Crystal	Case	Method	Remark	ΔEB(O 1s, initial state) with respect to the pristine-film O average [eV]	Initial-state O 1s core-level shift (CLS) from the same atom's binding energy in the pristine structure [eV]
amorphous phase of InGaZnO4 (270 K/ps quench)	O atom (bonded to 2 In and 1 Ga; 3.28 Å from the defect) at an O vacancy (charge +2; the missing O was bonded to 1 In, 1 Ga and 1 Zn; nearest metals In at 1.9 Å, Zn at 2.0 Å, Ga at 2.5 Å, Ga at 3.1 Å and Ga at 3.3 Å)	r²SCAN	not checked against measurements; a learned potential made the glass; without the cell's charged background, about 0.2 eV higher per unit of positive charge; with the core hole its sign may differ	-0.52	-0.21